crystal & space group & system & theory & remark & result \\
\hline
hexagonal YSi$_2$ & - & - & MS-PBEl & - & near-Fermi-level density of states (DOS, window half-width ≈ 0.2 eV) 0.589 states/eV per atom; average Fermi velocity 7.003 10⁵ m/s \\
MgNi$_2$AsO$_6$ & R3, No. 146 & - & DFT (r2SCAN) & - & lattice parameter a 4.928 Å; c-axis lattice parameter 13.53 Å \\
Al6AsSb5 & Cm & P substituting for Sb (site 4 of 5), 1 in 30 & hybrid DFT (HSE06) & doubtful: it includes the strain energy of another functional's geometry & substitution energy -0.62 eV \\
Ag$_5$Al$_7$ & P2/m, No. 10 & Sn on the Al site (Sn$_{\mathrm{Al}}$) (next to 7 Ag and 5 Al), sublattice concentration 1/14 & SevenNet-l3i5 (machine-learned potential) & - & substitution energy 0.47 eV \\